Computed values

compound	symmetry	system	theory	remark	result
ZnInGaO4	R3m	Ta on Zn's site	r2SCAN with HSE06 band edges	a further charge may be stable	most positive stable charge state 3 e; minimum stable charge state 2 e
a single Ru adatom on Mo(110) with Sb in a quarter of its top layer	-	-	transition-state theory on RPBE with r2SCAN+rVV10's prefactor	not checked against measurements; the adatom is partly embedded, or the surface buckles under it; the added element's arrangement is assumed; the prefactor is assumed, and may be tenfold off	exchange frequency per pathway with a surface atom at 25 °C 1.3e+08 s⁻¹; exchange frequency per pathway with a surface atom at 100 °C 8.8e+08 s⁻¹; exchange frequency per pathway with a surface atom at 250 °C 8e+09 s⁻¹; exchange frequency per pathway with a surface atom at 400 °C 2.7e+10 s⁻¹
Li_Zn at the 180° (21-30) domain wall in wurtzite ZnO	-	IDB* domain wall, kink-to-kink distance 2½ cells, step carried by the kinks already present, charge state q = -1, planar defect density of 1 per 89 Å² of wall	r2SCAN+rVV10	-	distance from Li to its nearest bonded neighbour at the lowest-energy domain-wall site 1.93 angstrom; Bader atomic charge of Li in the minimum-energy configuration at the domain wall 0.89 e; d_min(Li) in the preferred domain 1.95 angstrom; Bader atomic charge of Li in the domain where it is most stable 0.89 e
pair of neutral Pd and Sn atoms in vacuum	-	lowest-lying state found, unrestricted orbitals	scalar-relativistic r2SCAN	-	net unpaired electron count at an internuclear distance of 0.35 Å 4; net unpaired electron count at an internuclear distance of 0.4 Å 4; net unpaired electron count at an internuclear distance of 0.45 Å 2; net unpaired electron count at an internuclear distance of 0.5 Å 6; net unpaired electron count at an internuclear distance of 0.7 Å 2; net unpaired electron count at an internuclear distance of 0.8 Å 2
gaseous antimony triiodide (SbI3)	-	I atom (bonded to Sb; one of 3 alike), isolated molecule	r2SCAN on r2SCAN+rVV10 geometries	-	initial-state Bader charge of I (no core hole) -0.32 e; Bader charge of I with the core hole (hole charge included) 0.21 e
adsorption structure of SiH2I2 on dehydrated a-SiO2 bearing 1.4 free OH nm⁻² and strained, surface-exposed silicon atoms	-	undissociated, 0.69 molecules/nm²	r2SCAN+rVV10	one small patch, and a learned potential made the glass; the surface is metastable, as it has a lower form; at best metastable, as a reacted form is lower in r2SCAN+rVV10	shortest H-bond distance r(H···I), surface O-H donor 2.70 angstrom; largest change in I–Si bond distance upon adsorption 0.040 angstrom; largest change in Si–H bond distance upon adsorption -0.008 angstrom
monoclinic HfO2	P2_1/c, #14	Au_i defect, charge +1, atom: Au with 6 O at 2.07 to 2.60 Å and 4 Hf at 2.65 to 2.83 Å, part of the defect	PBEsol ΔSCF on r2SCAN geometries	such values missed their lab check, which had only other elements; the frozen core may make Au's shifts too large	Au 4f core-level binding energy shift relative to substitutional Au on the Hf site in charge state -3 1.73 eV
dissociation of adsorbed CH3C(CH2)NH2 into adsorbed CH3C(CH2)NH and H on Cu(111)	-	-	rev-vdW-DF2	not checked against measurements	energy change of the surface reaction, each species adsorbed on its own 0.30 eV
SiC	P6_3mc, #186	B_C substitutional defect at a (0001) double Shockley SF (DSSF) with (6,2) stacking, 4H polytype, Zhdanov notation read towards the Si face, charge state -1, referenced to its bulk cubic site on the lower-energy side of the polar fault	r2SCAN (VASP)	not checked against measurements; uncertain by about 0.01 eV from the potential step across the fault	E_seg (cubic stacking, 0.9 Å from the fault midplane toward the cation face) 0.169 eV; segregation energy E_seg (negative if favorable) in locally cubic stacking, 1.6 Å from the fault center on the anion-face side 0.234 eV; E_seg (cubic stacking, 3.5 Å from the fault midplane toward the cation face) 0.105 eV; segregation energy E_seg (negative if favorable) in locally cubic stacking, 4.1 Å from the fault center on the anion-face side 0.293 eV; E_seg (hexagonal stacking, 13.5 Å from the fault midplane toward the cation face) 0.077 eV
gas-phase ion-pair formation e⁻ + SiCl2(OtBu) → SiCl(OtBu)⁺ + Cl⁻ + e⁻	-	-	B2GP-PLYP-D3(BJ)//ωB97X-D3(BJ)	not checked against measurements	reaction threshold energy from thermochemistry at 0 K 7.83 eV
SnO2 (P42/mnm) with W on 4.17% of the Sn sites (1.1×10²¹ cm⁻³)	-	periodic array of neutral dopants, at the undoped r2SCAN lattice, no spin-orbit coupling	LAK on r2SCAN geometries	the same calculation in HSE06 missed its lab check; dopant states pin the Fermi level, so the carrier count is an estimate	calculated Δ(EC − EV) on doping for the host-like band edges 0.118 eV
amorphous In-Ga-Zn oxide (In:Ga:Zn = 2:3:1)	-	O atom (bonded to 2 In and 1 Ga; to 3 In and 1 Ga without the defect; 1.75 Å from the defect) at an O vacancy (charge +2; the missing O was bonded to 1 In and 2 Ga; nearest metals Ga at 2.2 Å, In at 2.3 Å, Ga at 2.4 Å, Ga at 3.4 Å and Zn at 3.5 Å)	LAK on r2SCAN geometries	such values missed their lab check; a learned potential made the glass	¹⁷O QCC (C_Q) 4.76 MHz